DFT results

Within HSE06 at r²SCAN's lattice, the N–vacancy complex (N_O–V_Al) in rhombohedral LaAlO3 in R-3c (C1-symmetric defect with net charge +1) is found to have an interatomic distance d_N–O from the defect N, averaged over 2 adjacent O atoms of 1.342 Å.